| formula | space group | system | method | remark | result |
|---|---|---|---|---|---|
| Nb3Ru7Ir2 | #115 | neutral Ir-site vacancy (V_Ir), 48-atom cell | r²SCAN | doubtful: the average over energy may be far from the value at the Fermi level itself, and can even change the other way | density of states within about 0.4 eV of the Fermi energy 0.957 states/eV per atom |
| rock-salt indium nitride | #225 | Ga atom occupying an In lattice site (Ga_In), 1 in 16 | PBEsol | - | density of states within about 0.4 eV of the Fermi energy 0.181 states/eV per atom |
| ordered Ta1.25Nb0.75C | #8 | - | AM05 | - | density of states within about 0.4 eV of the Fermi energy 0.353 states/eV per atom |
| Y8AuGe5 | I-4 | Ga substituting for Ge (site 1 of 2), 1 in 10 | HSE06 | - | density of states within about 0.4 eV of the Fermi energy 0.423 states/eV per atom |
| Sc3MnS6 | #146 | Zr atom occupying a Sc lattice site (Zr_Sc) (site 1 of 3), 1 in 9 | HSE06 | - | density of states within about 0.4 eV of the Fermi energy 0.095 states/eV per atom; spin polarisation near the Fermi level 97.21 %; total spin moment m_s of the cell 13 Bohr magnetons; largest local magnetic moment (spin contribution) 4.532 Bohr magnetons |
| BaScSi | #129 | - | mBEEF | - | density of states within about 0.4 eV of the Fermi energy 0.772 states/eV per atom |
| Pd5Cu4 | I4/mmm | neutral O interstitial, 27-atom cell | BLYP | - | density of states within about 0.4 eV of the Fermi energy 0.896 states/eV per atom |
| ditantalum silicide (Ta2Si) | #140 | Ir atom occupying a Ta lattice site (Ir_Ta), 1 in 16 | HSE06 | - | density of states within about 0.4 eV of the Fermi energy 0.426 states/eV per atom |